{"formula": "Au2 Ge1 S3", "sg": "Cmc2_1", "xc": "r²SCAN+rVV10", "energy above the convex hull [meV per atom]": 49, "cohesive energy Ec [eV atom⁻¹]": 3.67, "volumetric mass density [g/cc]": 6.76, "DFT+SOC formation energy [eV atom⁻¹]": -0.166}
{"formula": "Ag1 Al7 Ca2", "sg": "P4mm", "xc": "DFT (r2SCAN)", "C_abs/V of a small sphere in water (400–700 nm) [μm²/μm³]": 9.3, "C_abs/V of a small sphere in water (700–1350 nm) [μm²/μm³]": 4.6}
{"formula": "Y12Fe5C15", "sg": "P-62m", "xc": "DFT (r2SCAN)", "maximum spin moment within an atomic sphere [μ_B]": 1.46}
{"formula": "Al1 Ca2 Nb1 O6", "sg": "I4/m", "xc": "DFT (r2SCAN)", "ΔEf [eV atom⁻¹]": -3.27}
{"formula": "LiAuCl4", "sg": "C2/c", "xc": "DFT (r2SCAN)", "5d orbital population per Au atom (occupied states)": 9.0, "centre of gravity of the occupied Au 5d states with respect to the top of the valence band [eV]": -3.49, "3p orbital population per Cl atom (occupied states)": 5.4, "centre of gravity of the occupied Cl 3p states with respect to the top of the valence band [eV]": -1.55}
{"formula": "Mn1 P2 V1", "sg": "Pmc2_1", "xc": "DFT (r2SCAN)", "elastic shear modulus [GPa]": 87.4, "modulus of elasticity [GPa]": 188, "Poisson ratio (ν)": 0.07, "volumetric mass density [g/cc]": 5.03, "bulk modulus −V(∂P/∂V) [GPa]": 71.8, "universal anisotropy factor AU": 0.74}
{"formula": "F6 Ni1 Si1", "sg": "R-3", "xc": "r²SCAN+U", "magnetic moment per atom [μB per atom]": 0.25}
{"formula": "Bi3 In5 S12", "sg": "C2/m", "xc": "DFT (r2SCAN)", "3p orbital population per S atom (occupied states)": 4.6, "centre of gravity of the occupied S 3p states with respect to the top of the valence band [eV]": -2.15}